DFT results

Pd3TeS2Se3 (P3m1) | LDA (VWN) | theoretical band-gap energy 0.00 eV
RhScAl2S6 (R-3) | DD-PBE0 | theoretical band-gap energy 1.74 eV
VIrNi (P63/mmc) | HSE06 | theoretical band-gap energy 0.00 eV
Ba3S2Se (P-3m1), using the Pb3S2Se cell parameters | HSE06 | theoretical band-gap energy 2.37 eV
InAl2N3 (Cmc21) | HSE06 | theoretical band-gap energy 3.51 eV
Mg2CaBN3 (P63/mmc), biaxially strained by -1.5% in the (0001) plane, cell otherwise fixed | HSE06 | theoretical band-gap energy 0.84 eV
TiNH (F-43m), +3% shear, axes [001] and [110] | HSE03 | theoretical band-gap energy 1.11 eV
MgYNi2P2 (P-3m1) | HSEsol | theoretical band-gap energy 0.00 eV
Ca3NBi (P63/mmc) | GW (G₀W₀@r2SCAN) | theoretical band-gap energy 0.98 eV
Cs2KMoI6 (Fm-3m) | PBEsol+DMFT | theoretical band-gap energy 2.17 eV
LiBrF2 (R-3m) | DD-RSH-CAM | theoretical band-gap energy 4.74 eV
barium orthovanadate (R-3m) | DD-r2SCANH+SOC | theoretical band-gap energy 6.65 eV; vs lab value: optical gap 4.0 eV (rhombohedral, fundamental absorption boundary, optical absorption)